DFT results

Crystal & Symmetry & System & Functional & Remark & Substitution energy E$_{sub}$ [eV] \\
\hline
rhombohedral barium bismuthate & R-3 & Mo$_{Bi}$ (site 2 of 2), 1 in 6 & BEEF-vdW & doubtful: it includes the strain energy of another functional's geometry & -4.52 \\
PtSTe & Pm & Bi$_{Te}$ (site 1 of 4), 1 in 8 & HSE06+D3(BJ) & - & 0.06 \\